DFT results

AuTa$_{2}$Se$_{6}$ [C2/m] was studied in r²SCAN+rVV10 (remark: metallic, and in good metals electrons carry most of the heat), where its Pugh's ductility index (B/G) equals 1.98, its longitudinal acoustic velocity equals 2.83 km s⁻¹, its transverse speed of sound equals 1.56 km s⁻¹, its Debye-averaged speed of sound equals 1.74 km s⁻¹, its T$_{Debye}$ equals 182 K and its minimum phonon thermal conductivity equals 0.41 W/(m·K).
MgGaF$_{6}$ [Fm$\bar{3}$m] was studied in r2SCAN meta-GGA, where its T$_{C}$ equals 117 K, its molecular-field ordering temperature equals 172 K, its Weiss constant θ equals 172 K and its magnon bandwidth equals 803 meV.
Zr4NbAu3 [P4/mmm] was studied in r2SCAN meta-GGA, where its imaginary part of the interband dielectric function at 3 eV equals 11 and its imaginary part of the interband dielectric function at 5 eV equals 9.5.
TaRu$_{3}$ [Pm$\bar{3}$m] was studied in r2SCAN meta-GGA, where its C$_{11}$ equals 418 GPa, its C$_{12}$ equals 241 GPa and its C$_{44}$ equals 185 GPa.
Within r2SCAN meta-GGA, ScZrRu [C2/m] is found to have a volume per atom of 20.1 A^3/atom.
C$_{16}$H$_{16}$Br$_{2}$O$_{4}$S$_{2}$ [C2/c] was studied in r²SCAN+rVV10, where its electron occupation of the 2p subshell per carbon atom equals 2.7, its barycentre of the filled part of the C 2p band referenced to the valence band edge E$_{v}$ equals -5.11 eV, its electron occupation of the 1s subshell per hydrogen atom equals 0.7, its barycentre of the filled part of the H 1s band referenced to the valence band edge E$_{v}$ equals -5.64 eV, its electron occupation of the 2p subshell per oxygen atom equals 4.5 and its barycentre of the filled part of the O 2p band referenced to the valence band edge E$_{v}$ equals -4.01 eV.
Within r2SCAN meta-GGA, PbFePtO$_{6}$ [P$\bar{3}$] is found to have a volume per atom of 12.1 A^3/atom.
CsBa(BH4)3 [P21212] was studied in r2SCAN meta-GGA, where its magnitude of e²qQ/h at the Ba site equals 9.92 MHz and its highest-frequency Ba NQR line equals 5.43 MHz.
K2NaMoO3F3 [P42nm] was studied in HSE06 hybrid DFT, where its calculated energy band gap equals 4.65 eV.
Sc$_{4}$Al$_{3}$ [P6/mmm] was studied in r2SCAN meta-GGA, where its plasma frequency equals 4.06 eV, its RMS Fermi velocity equals 3.49 ×10⁵ m/s, its electrical resistivity times electron MFP equals 11.1 ×10⁻¹⁶ Ω m², its ħω_p,min equals 3.87 eV, its ω$_{p}$,max equals 4.15 eV and its ρλ product along the best axis equals 10.7 ×10⁻¹⁶ Ω m².
Within HSE06 hybrid DFT, Cs$_{3}$TlBr$_{4}$ [P2/c] is found to have a calculated energy band gap of 4.75 eV.
Rb3Ce3TiTe8 [R-3m] was studied in r²SCAN+rVV10, where its magnitude of m$_{s}$(Ce) with SOC equals 1.03 μB.
Within r²SCAN+rVV10, LiAcNI [R3m] is found to have a splitting of the top two valence bands of 0.08 eV.
Within r2SCAN meta-GGA, CrNiSb$_{2}$ [P$\bar{3}$m1] is found to have an energy width ΔE of the hyperbolic window of 0.00 eV and a ⟨ε$_{2}$^inter⟩ (800–2500 nm) of 38.
Within r2SCAN meta-GGA, LaScZn$_{2}$ [P4/mmm] is found to have a C$_{11}$ of 76.3 GPa, a C$_{12}$ of 56.8 GPa, a C$_{13}$ of 48.3 GPa, a C$_{33}$ of 104 GPa, a C$_{44}$ of 36.0 GPa and a C$_{66}$ of 57.1 GPa.
Within r2SCAN meta-GGA, La$_{2}$FeCoSi$_{2}$ [P$\bar{4}$m2] is found to have an absorption cross section per unit volume of a small sphere in water from 400 to 700 nm of 15 μm²/μm³ and an absorption cross section per unit volume of a small sphere in water from 700 to 1350 nm of 5.5 μm²/μm³.